Within mBJ, ordered Ba0.5Ca0.5SnO3 in #123 (remark: doubtful) is found to have a directionally averaged hole effective mass (harmonic mean) of 1.348 mₑ. Li8HfO6 in #148 (biaxially strained by +0.8% in the (0001) plane) was studied in AM05 (remark: doubtful: it includes the strain energy of another functional's geometry), where its strain energy equals 0.067 meV atom⁻¹. Within DFT-PBEsol, CdHg2Zn3O6 in #8 is found to have an atomic volume of 14.1 A^3/atom. NaCoMo2O8 in #2 was studied in PBE+U, where its formation energy equals -1.92 eV atom⁻¹.